{"formula": "a-InGaZnO4 (cooling rate 270 K/ps)", "case": "O atom (bonded to 1 Ga and 2 Zn; 1.82 Å from the defect) at interstitial H (charge -1; as a hydroxyl; nearest metals Ga at 2.3 Å, Ga at 2.3 Å, Zn at 2.4 Å, Zn at 2.5 Å and In at 3.2 Å)", "xc": "r²SCAN", "remark": "such values missed their lab check; a learned potential made the glass; metals trap two of the electrons, and in HSE06 such forms are almost never as stable as charge +1; includes a lasting rearrangement of the glass", "C_Q (e²qQ/h) of ¹⁷O [MHz]": 4.99, "quadrupolar asymmetry": 0.38}
{"formula": "Ce-substituted Pca2₁ HfO2, 18.8% of cation sites", "case": "stress-free, one quasi-random Hf26Ce6O64 cell, uniform polarization reversal through the tetragonal structure", "xc": "HSE06 on r2SCAN+rVV10 geometries", "calculated band gap Eg (at the transition state) [eV]": 3.90}
{"formula": "Si dangling bond (three O back bonds) near the SiO2/Si(001) interface (model 3)", "case": "3.6 Å into the amorphous SiO2 from interface 2, total charge 0, reaction: Si• + H2O → Si-OH + H", "xc": "r2SCAN + harmonic transition-state theory", "remark": "one path at one site in one model; the released atom ends up bonded, not free; only H's modes are counted; no tunnelling; not checked against measurements", "hydrogen/deuterium rate ratio of the forward reaction at 125 °C": 5.5, "hydrogen/deuterium rate ratio of the forward reaction at 400 °C": 2.9}
{"formula": "ZnO(10-10) (wurtzite, P6_3mc, bare surface)", "case": "reaction Zn* + 2 HCl(g) + CO(g) → Zn vacancy holding 2 H + ZnCl2(CO)(g) at a top Zn atom (originally bonded to 3 O), 1.34 nm² cell", "xc": "rev-vdW-DF2//r2SCAN+rVV10", "remark": "not checked against measurements", "energy of the overall reaction per atom removed [eV]": -1.36}
{"formula": "Hf5CuSb3", "sg": "P63/mcm", "case": "r2SCAN structure", "xc": "LAK", "product of bulk resistivity and electron mean free path for current along a, with constant mean free path [×10⁻¹⁶ Ω m²]": 33.1, "ρ₀λ product along c (constant mean free path approximation) [×10⁻¹⁶ Ω m²]": 13.3, "ρ·λ (constant-MFP model, with ρ taken as 3/Tr σ) [×10⁻¹⁶ Ω m²]": 22.2}
{"formula": "otherwise H-covered Si(001)-2×1", "case": "reaction Cl* + H* → HCl(g) (recombinative desorption; both atoms leave one Si atom) with both atoms from the first of two neighbouring top atoms that aren't dimerised (SiH-Cl and SiH-H), 2.36 nm² cell", "xc": "transition-state theory on ωB97M-V//r2SCAN+rVV10", "remark": "r2SCAN+rVV10 missed its lab check on barriers", "log10 k (k in s⁻¹) at 400 °C": -7.7, "log10 k (k in s⁻¹) at 600 °C": -2.8, "log10 k (k in s⁻¹) at 800 °C": 0.4, "log10 k (k in s⁻¹) at 1000 °C": 2.5}
{"formula": "an isolated pair of neutral N and Kr atoms", "case": "lowest electronic state found, head-on collision, by centre-of-mass energy", "xc": "scalar-relativistic Hartree-Fock", "remark": "not checked against measurements", "apsis of the collision at 1 eV [Å]": 2.364, "apsis of the collision at 3 eV [Å]": 1.991, "apsis of the collision at 10 eV [Å]": 1.397, "apsis of the collision at 30 eV [Å]": 1.103, "apsis of the collision at 100 eV [Å]": 0.849, "apsis of the collision at 300 eV [Å]": 0.618}
{"formula": "a-In-Zn-O (cation ratio In:Zn = 2:1)", "case": "In atom (neighbours O at 2.04, 2.11, 2.21 and 2.36 Å; H at 1.82 Å; nearest metal Zn at 3.10 Å; 1.82 Å from the defect) at interstitial H (charge -1; as H on metal; nearest metals In at 1.8 Å, In at 2.1 Å, In at 2.7 Å, Zn at 3.1 Å and Zn at 3.4 Å)", "xc": "LAK ΔSCF on r2SCAN geometries", "remark": "not checked against measurements; a learned potential made the glass; usually not the lowest form at this charge; without the cell's charged background, about 0.2 eV higher per unit of positive charge", "indium 3d core-level binding energy minus its mean value in the film without defects [eV]": 0.21}
{"formula": "dissociation of adsorbed CH3C(O)NCH into adsorbed CH3C(O)NC and H on Rh(111)", "xc": "rev-vdW-DF2", "remark": "this method missed its lab check; the saddle has no imaginary mode on a rigid slab", "activation barrier relative to the adsorbed reactant [eV]": 0.48}
{"formula": "B at the Σ19 (116)[1-10] symmetric tilt grain boundary in bcc Mo", "case": "one solute atom per 0.61 nm²", "xc": "r²SCAN", "remark": "this method missed its lab check", "segregation energy at the most stable site, relative to an interstitial site in bulk Mo (negative = favorable segregation) [eV]": -3.41}
{"formula": "acetone adsorbed on bare NiSi(010), in the setting Pnma, whose b is the shortest axis", "case": "coverage 0.89 per nm², intact", "xc": "r2SCAN+rVV10", "remark": "not checked against measurements; the thin slab distorts; the surface is metastable, as it has a lower form", "electronic adsorption energy ΔE_ads, exothermic negative [eV]": -2.41}
{"formula": "HCl-dosed hydroxylated m-ZrO2(-111), 4.5 bridging OH/nm² before dosing and 6.0 HCl/nm² adsorbed", "case": "removal of one surface atom as H2O(g), 1.33 nm² cell", "xc": "HSE06//r2SCAN+rVV10", "remark": "not checked against measurements; a rebuilt layer, which a real surface needn't reach; an upper bound", "lowest removal energy found among the sites, with any ligands supplied by the surface [eV]": 0.95}
{"formula": "Ru2Si", "sg": "Pnma", "case": "paired Ru and Si vacancies", "xc": "r²SCAN", "remark": "not checked against measurements; its lowest form is 2 × Ru vacancy plus Ru on Si's site; a lower path may exist; uses lower magnetic states in which it wasn't relaxed", "a-axis migration volume [Å3]": 0.4, "attempt frequency for hops along the a axis (Vineyard theory) [THz]": 450, "magnitude of the imaginary frequency at the saddle point for migration along a [THz]": 3.9}
{"formula": "Σ49 (853)[-111] symmetric tilt grain boundary in fcc Cu", "xc": "r²SCAN", "d_min(Cu-Cu) [Å]": 2.30}
{"formula": "an O vacancy near the interface of Al2O3 on 4H-SiC(0001)", "case": "4.3 Å into the amorphous Al2O3 from interface 2, the C face, (000-1), of 4H-SiC against Al2O3, at a site bonded to 3 Al, Fermi level at the VBM of 4H-SiC, against O2 molecules", "xc": "HSE", "remark": "one site in one model; not checked against measurements", "ΔHf (q = +1) [eV]": 3.97, "ΔHf (q = 0) [eV]": 5.44}
{"formula": "otherwise clean Ge(001)-2x1 strained in plane by −1.5%", "case": "reaction PH2* → PH* + H* (decomposition of an adsorbed fragment; the group's H moves to a surface Ge atom that is two bonds from its site, and its P atom bonds to a surface Ge atom that is two bonds from its site) at the two atoms of one dimer (Ge-PH2 and Ge-H), 2.48 nm² cell", "xc": "r2SCAN+rVV10", "remark": "its electronic state is in doubt", "zero-point correction to the activation barrier [eV]": -0.12}
{"formula": "isolated neutral C–Mo diatomic system", "case": "lowest electronic state found, classical scattering by the repulsive part of the potential, by centre-of-mass energy", "xc": "scalar-relativistic CCSD(T)", "remark": "not checked against measurements", "elastic momentum-transfer cross section Qm at 100 eV [Å²]": 2.41, "elastic momentum-transfer cross section Qm at 300 eV [Å²]": 1.45, "elastic momentum-transfer cross section Qm at 1000 eV [Å²]": 0.679, "elastic momentum-transfer cross section Qm at 3000 eV [Å²]": 0.297}
{"formula": "amorphous Si3N4 with surface densities of 4.3 NH2 and 4.3 NH per nm²", "case": "RuO4 adsorbed on a full inhibitor layer of methanesulfonic acid (bound by MeSO3H + NH2* → CH3SO3* + NH3; 3.4 per nm²), 1.16 nm² cell, gas at 10 Pa", "xc": "transition-state theory on rev-vdW-DF2//r2SCAN+rVV10", "remark": "not checked against measurements; one patch of a glass that a learned potential made; the slab has a lower form; with estimated vibrations", "common logarithm of the fraction of sites occupied by the intact molecule at equilibrium at 250 °C, disregarding reactions": -8.1}
{"formula": "non-crystalline SiO2 with 4.1 surface OH groups per square nanometer", "case": "full inhibitor layer of octylphosphonic acid (bound by OctPO3H2 + OH* → PC8H18O3* + H2O), 1.45 nm² cell, 4.1 molecules per nm²", "xc": "r2SCAN+rVV10", "remark": "one patch of a glass that a learned potential made; the slab has a lower form", "highest occupied level of the slab relative to vacuum [eV]": -6.57, "lowest unoccupied eigenvalue of the slab, aligned to the vacuum level [eV]": -1.07}
{"formula": "hydrogenated amorphous silicon carbide (a-SiC:H, 42 at.% H, Si40C44H60 cell)", "case": "one NH3 molecule, at one cell's lowest site, centred 2.15 Å from the nearest atom of the undisturbed glass, closest contact H to H 1.98 Å, at rest", "xc": "r2SCAN+rVV10", "remark": "the glass is a bond-switching model", "total Bader charge of the molecule [e]": 0.00, "longest intramolecular bond length [Å]": 1.019, "maximum host-atom displacement [Å]": 0.20, "strain energy of the glass network [eV]": 0.09}
{"formula": "Ti_i in amorphous W2C", "case": "relaxed from the largest voids, mean over sites", "xc": "RPBE on r2SCAN geometries", "remark": "the same calculation in r2SCAN missed its lab check; a learned potential made the glass; the glass settled further at some sites; other atoms move most in some hops; some hops end in hardly any well; single hops understate the barrier to diffusion", "Em of the easiest single hop [eV]": 3.04, "insertion energy at the transition state of the easiest hop, with respect to bulk Ti [eV]": 2.30}
{"formula": "decomposition of the BCl adsorbate to B and Cl adatoms on ruthenium (0001)", "xc": "non-spin-polarized r2SCAN+rVV10//rev-vdW-DF2 in VASP", "remark": "the same calculation in rev-vdW-DF2 missed its lab check; these minima needn't be the lowest", "forward Eb with the local minimum just ahead of the TS on the path as initial state [eV]": 0.542, "barrier of the reverse reaction from the nearest minimum on the product side of the transition state [eV]": 0.763}
{"formula": "4H-SiC", "case": "antisite C on the Si sublattice paired with the Si vacancy (CSi–VSi), 4H polytype, charge -2, spin 1, on the hexagonal site of Si and the quasi-cubic site of Si, about C1 symmetry, nucleus: Si with 4 C at 1.83 to 1.93 Å, 3.53 Å from the atom with the most spin", "xc": "PBEsol on HSE06 geometries", "remark": "the isotropic part lacks core polarization", "²⁹Si a_iso [MHz]": 10.7, "²⁹Si anisotropic hyperfine parameter b (with A∥ = a + 2b) [MHz]": 0.14}
{"formula": "activated complex through which IrF6 and Al(C2H5)3 exchange ligands in the gas phase to form Ir(C2H5)F5 and Al(C2H5)2F", "case": "quartet path, step 2 of 2", "xc": "ωB97X-D3(BJ)", "iridium–fluorine distance for the bond that the reaction cleaves [Å]": 2.32, "Ir-F MBO (bond broken on reaction)": 0.20, "aluminum–carbon distance for the bond that the reaction cleaves [Å]": 4.28, "Al-C MBO (bond broken on reaction)": 0.00, "distance between the Ir and C atoms that become bonded in the reaction [Å]": 2.92, "Ir–C Mayer BO (bond made in the reaction)": 0.36}
{"formula": "oxygen vacancy with incorporated nitrogen near the interface between amorphous Al2O3 and the amorphous InGaZnO4 beneath it", "case": "1.6 Å into the amorphous InGaZnO4 from interface 2", "xc": "HSE", "remark": "one site in one model; this method missed its lab check", "A_iso(14N) of the atom with the highest spin population, q = +4 [MHz]": 10.3}
{"formula": "h-BN-like AlN with 33.3% Nd substitution on the cation sublattice, layers constrained to be planar", "case": "stress-free, one quasi-random Al32Nd16N48 cell", "xc": "LDA", "remark": "not checked against measurements", "energy referenced to the wurtzite polymorph [meV per formula unit]": 258.3}
{"formula": "an O vacancy with 2 N in place of 2 O beside it near the interface of amorphous SiO2 on amorphous InGaZnO4 (model 2)", "case": "1.2 Å into the amorphous InGaZnO4 from interface 1", "xc": "HSE", "remark": "one site in one model; this method missed its lab check", "A_iso(14N) of the atom with the highest spin population, q = +2 [MHz]": 15.8}
{"formula": "gas-phase dissociative electron attachment e⁻ + Hhfac → CF3C(O)CHC(CF2)OH⁻ + F", "case": "parent molecule: hexafluoroacetylacetone (enol)", "xc": "r2SCAN-D4//ωB97X-D3(BJ)", "remark": "not checked against measurements", "Eth (thermochemical, 0 K) [eV]": 2.05}
{"formula": "isolated neutral C–Pb diatomic system", "case": "lowest electronic state found, relative to the separate atoms", "xc": "scalar-relativistic ωB97M-V", "remark": "not checked against measurements", "interatomic potential at 0.5 Å [eV]": 808.9, "interatomic potential at 0.6 Å [eV]": 455.9, "interatomic potential at 0.7 Å [eV]": 264.7}
{"formula": "arsenic replacing a dangling-bond silicon atom back-bonded to three oxygen atoms close to the interface of SiO2 with the polar surfaces of 4H-SiC", "case": "4.6 Å into the amorphous SiO2 from interface 1, the Si face, (0001), of 4H-SiC against SiO2", "xc": "r²SCAN", "remark": "one site in one model; shallow levels aren't counted", "equilibrium defect charge for any Fermi-level position in the band gap of 4H-SiC [e]": 0.00}
{"formula": "Al", "sg": "Fm-3m", "case": "A-type step on the (111) surface, unreconstructed, one layer high, from the vicinal (557) surface with terraces 13.9 Å wide", "xc": "GGA-PBEsol", "reduction in step energy per period due to relaxation [meV]": 34, "number of extra broken bonds per step period relative to the terraces (3.41 Å cutoff)": 2, "repeat distance along the step [Å]": 2.84, "step height h [Å]": 2.32}
{"formula": "a-In–Ga–Zn–O with cation ratio In:Ga:Zn = 1:3:2", "case": "O atom (bonded to 2 Ga and 1 Zn; 3.98 Å from the defect) at an O vacancy holding two H (charge +2; as one H on metal and a hydroxyl; the missing O was bonded to 2 In, 1 Ga and 1 Zn; nearest metals Ga at 1.7 Å, In at 2.2 Å, Zn at 2.6 Å, In at 2.7 Å and Ga at 3.7 Å)", "xc": "r²SCAN", "remark": "not checked against measurements; a learned potential made the glass; without the cell's charged background, about 0.2 eV higher per unit of positive charge; with the core hole its sign may differ", "initial-state O 1s core-level shift (CLS) from the mean O binding energy in the defect-free film [eV]": 0.33, "ΔEB(O 1s, initial state) with respect to the same site in the defect-free cell [eV]": 0.27}